Simulation summary

dissociative ionization of gas-phase InH3(C2H4) by electron impact to give InH2(C2H4)⁺ + H + 2e⁻ by r2SCAN-D4//ωB97X-D3(BJ) (remark: not checked against measurements) → thermochemical threshold energy at 0 K 9.10 eV